Crystal & Space group & System & Theory & Remark & Result \\
\hline
SiO2 on the polar faces of GaN & - & N atom (bonded to 1 Si at 1.77 Å and 3 Ga at 1.94 to 2.00 Å; bonded to the added Si; 1.5 Å into the GaN from the interface at the Ga face (0001) of GaN) at a Ga dangling bond (backed by three N) with Si in place of the Ga (charge +1; spin moment 1 μB; 0.8 Å into the GaN from the interface at the Ga face (0001) of GaN) in a stack & PBEsol ΔSCF on HSE06 geometries & atoms' shifts narrowly missed their lab check; one small model of the interface; the mean of any spin-split line & XPS binding-energy shift of N 1s from the same atom's defect-free value 0.98 eV \\
outward diffusion of N at the Cu(110) surface & - & 1.8 N atoms/nm², from its most stable site up to 2.15 Å deep to that on the surface & r2SCAN+rVV10 + harmonic transition-state theory on rescaled rev-vdW-DF2 geometries and vibrations & the same calculation in rev-vdW-DF2 missed its lab check; a host atom moved far off its site & log₁₀[k(200 °C)/s⁻¹] 12.7; log₁₀[k(300 °C)/s⁻¹] 12.8; log₁₀[k(400 °C)/s⁻¹] 12.8 \\
aqueous-phase Si–N bond cleavage by H2O, aided by NH$_3$, in the SiO_xN_y model cluster Si(OSiH$_3$)(NH$_2$)$_2$-NHSiH$_3$ & - & 3 additional explicit water molecules, 1 M etchant, associative mechanism & B3LYP-D4/C-PCM & this method missed its lab check; probably overstates the barrier, as another protonated group would leave first; ωB97M-V's Si-N barriers are far below those from measured etch rates & rise in G at 25 °C evaluated between the same two points as the ωB97M-V barrier 51.0 kJ/mol \\
CuCl(110) & - & ligand transfer Cl* + Ga(CH3)3 → CH3* + GaCl(CH3)2, which hands CH3 to a top Cu atom (originally bonded to 3 Cl), surface area of 1.60 nm² per cell & r2SCAN+rVV10 & not checked against measurements; the whole slab distorted, so it may not be the real surface & adsorption energy E$_{ads}$ prior to reaction, with negative values for exothermic adsorption -0.62 eV; energy of the separated products relative to the separated reactants, in the most stable surface configuration found 0.09 eV \\
zinc-blende CdTe & F-43m & Hf on Cd's site, in the growth that favours it most, with chemical potentials relative to the elements of -0.87 eV for Hf and 0 eV for Cd & r2SCAN+rVV10 with HSE06 band edges & not checked against measurements & formation energy (charge +2, Fermi level at VBM) -0.39 eV; defect formation energy E^f for a mid-gap Fermi level 1.19 eV \\
SiH$_3$Cl(ads) → SiH$_2$Cl(ads) + H(ads) on MoSi$_2$(112) (tetragonal, Si termination, Cl precoverage 8.1 nm⁻²) & - & in-plane cell area 1.24 nm² & harmonic transition-state theory on r2SCAN+rVV10//rev-vdW-DF2 & the same calculation in rev-vdW-DF2 missed its lab check on clean surfaces' barriers; the layer has a lower arrangement that the search missed; the surface itself rearranges; the layer rearranges into a higher form than its reference, and a lower one may exist; may include a further rebuilding of the surface & log10 γ (reaction probability per gas-phase collision with the surface, no blocking by the layer, 300 °C) -15.8 \\
alpha-quartz SiO$_2$ & No. 154 & Be$_{Si}$ defect, charge -1, spin 1/2, about C1 symmetry, nucleus: Si with 4 O at 1.61 Å, 4.25 Å from the atom with the most spin & HSE06 & - & spin density integrated over the atom's Voronoi cell 0.001 electrons; l = 1 component of the spin population in the atom's PAW sphere 0.001 electrons \\
substitutional Ta on the Ni site of the Σ9(221)[1-10] symmetric tilt grain boundary in CsCl-type NiAl & - & solute coverage 1.35 atoms/nm² & r²SCAN & a lower structure may exist & shortest Ta-Ni contact 2.51 angstrom; shortest Ta-Al contact 2.62 angstrom; q$_{Bader}$(Ta solute) -0.59 e; solute-induced expansion normal to the boundary (relative to the clean boundary) 0.12 angstrom \\
α-PbO$_2$-structured TiO$_2$ with 2 Y_Ti and 1 W_Ti substitutions in 16 formula units & - & fully optimized lattice, most stable atomic arrangement found & PBEsol & the same calculation in r2SCAN+rVV10 missed its lab check; the rutile cell can't hold a distortion that may lower it; the α-PbO2-type cell is partly reconstructed; these methods wrongly put other TiO2 phases below rutile; the α-PbO2-type cell's phonons weren't tested & energy relative to rutile -67.4 meV per formula unit \\
polar orthorhombic (Pca21) ZrO2 with Ga on 12.5% of the cation sites and compensating vacancies on 3.12% of the O sites & - & clamped to the polar phase's (001) plane at -2% biaxial strain, in its own lowest orientation, one quasi-random Zr28Ga4O62 cell & HSE06 on r2SCAN+rVV10 geometries & not checked against measurements & energy difference with respect to the film in the monoclinic phase 12.1 meV per formula unit \\
reaction AlH(N(CH3)2)2* → AlH(N(CH3)2)* + N(CH3)2* on Al-terminated Ni2Al3(10-11) & - & - & rev-vdW-DF2 & this method puts whole depositions too far uphill & ΔE$_{rxn}$ (species adsorbed separately) 0.15 eV \\
InGaZnO$_4$ in a low-density amorphous state at 5.24 g/cm³ & - & O atom (of those within 4 Å) whose 1s level changes most at an O vacancy (charge 0) & r2SCAN with a full core hole & such values missed their lab check; a learned potential made the glass; some sites aren't minima in HSE06; some sites include a lasting rearrangement of the glass & average O K-edge XAS onset for the 5 atoms with 1 In and 2 Ga nearest neighbors (σ$_{abs}$ = 0.25 Mb, 1 eV broadening, calibrated against the measured peak of ZnO) 531.99 eV; mean O K-edge NEXAFS onset of the 8 sites having 1 In, 1 Ga and 1 Zn as bonded neighbours (threshold of 0.25 Mb, spectra broadened by 1 eV and calibrated to the experimental peak of ZnO) 531.49 eV; centroid of the O K-edge X-ray absorption spectrum between 528 and 548 eV, broadened by 1 eV, aligned to the experimental peak of ZnO and averaged over 33 sites 538.56 eV; centre of gravity of the oxygen K-edge X-ray absorption from 528 to 548 eV, with 1 eV broadening and the energy scale set by the measured ZnO peak, smallest of 33 site values 538.11 eV; centre of gravity of the oxygen K-edge X-ray absorption from 528 to 548 eV, with 1 eV broadening and the energy scale set by the measured ZnO peak, largest of 33 site values 538.93 eV; dispersion (1 s.d.) of oxygen K-edge X-ray absorption centroids across 33 sites 0.23 eV \\
CuAl$_2$ & No. 140 & vacancy-mediated yttrium diffusion, replacing aluminum, with an aluminum-site vacancy as its partner & PBEsol on r2SCAN geometries & the same calculation in r2SCAN missed its lab check; an upper bound & activation energy of diffusion at a fixed vacancy concentration 0.54 eV \\
w-ZnO(0001) parallel-plate capacitor (IrAl(110) plates, shorted, V = 0) & - & t$_{FE}$ = 8 cation layers, IrAl (CsCl type) strained to match the FE, single domain, abrupt metal/FE interfaces & PBEsol with a finer k-mesh on r2SCAN+rVV10 geometries & the same calculation in HSE06 missed its lab check; the electrode is strained by up to 6.5%; an electrode reconstructed; a band edge is near the Fermi level in r2SCAN+rVV10, so carriers may spill into the film & n-type SBH (polarization away from the interface) -0.62 eV; Φ$_n$ (P pointing toward the interface) -0.33 eV; depth of the valence-band maximum below the electrode Fermi level (P away from the interface) 1.32 eV; hole injection barrier at the electrode to which the polarization points 1.04 eV \\
beta-Si3N4 & P63/m & C on Si's site next to Ge on Si's site, charge -1, spin 1/2, about C1 symmetry, nucleus: Si with 4 N at 1.72 to 1.74 Å, 2.49 Å from the atom with the most spin & r2SCAN on HSE06 geometries & the isotropic part lacks core polarization & ²⁹Si isotropic hf coupling (A$_{xx}$ + A$_{yy}$ + A$_{zz}$)/3 -63.8 MHz; ²⁹Si anisotropic hyperfine parameter b (with A∥ = a + 2b) -3.44 MHz \\
4H-SiC & - & Au$_{Si}$ defect, 4H polytype, charge -1, spin 1, on the hexagonal site of Si, about Cs symmetry, nucleus: Si with 4 C at 1.83 to 1.89 Å, 3.16 Å from the atom with the most spin, mean of 2 alike & HSE06 & the ground state is unsure; the isotropic part lacks core polarization & ²⁹Si HFC A$_{xx}$ (principal value of smallest magnitude) 8.79 MHz; ²⁹Si hyperfine parameter A$_2$ (principal values ordered by magnitude) 9.00 MHz; largest-magnitude principal value of the ²⁹Si hyperfine tensor 9.50 MHz \\